- Ti(NH<sub>3</sub>)(a) → Ti(NH<sub>2</sub>)(a) + H(a) on TiN(100)-N/Ti: rev-vdW-DF2 (remark: the barrier may be too low, as DFT didn't follow the whole path) d<sub>TS</sub>(N-H), breaking bond 1.36 angstrom, transition-state imaginary-mode wavenumber with immobile slab atoms, sign dropped 1209 cm-1, q<sub>Bader</sub>(ads) at the TS 0.40 e, ZPE correction to E<sub>a</sub>,fwd -0.18 eV